Ga2InN3 (I-4m2, #119) was studied in PBEsol, where its directional harmonic mean hole mass ⟨1/m_h*⟩⁻¹ equals 0.210 m₀.
Within rev-vdW-DF2, InB2N3 (P3m1, #156) is found to have an E_f of -0.09 eV atom⁻¹.
Cr3HfN4 (Pm-3m, #221) was studied in PBEsol (remark: not the ground state), where its DOS near E_F (about ±0.2 eV) equals 0.482 states/eV per atom, its spin polarisation in the vicinity of the Fermi level equals 45.19 % and its maximum local spin moment equals 2.461 μB.
Within PBEsol+D3(BJ), Zn3HgS2Se2 (Pmm2, #25) is found to have a m_e* of 0.10 m₀.